{"compound": "AgCu₃I₄", "space_group": "R3m", "method": "HSE06 with spin-orbit coupling", "difference between the direct and fundamental band gaps (HSE06+SOC) [eV]": 0.00, "Eg(HSE06) − Eg(HSE06+SOC) [eV]": 0.24}
{"compound": "Al₁₅Cu₅Li₁₂MgS₂₅Se₇", "space_group": "P1", "system": "neutral aluminum vacancy defect", "method": "r2SCAN", "remark": "unsure", "change in total cell magnetization due to one vacancy [Bohr magnetons]": 0.00}
{"compound": "Al₂Ga₃O₁₂Y₃", "space_group": "Ia3̄d", "method": "r2SCAN", "bulk modulus K [GPa]": 180}
{"compound": "Cu₂₆Na₃", "space_group": "Cmcm", "method": "r2SCAN+rVV10", "total magnetic moment per atom [μ_B/atom]": 0.00}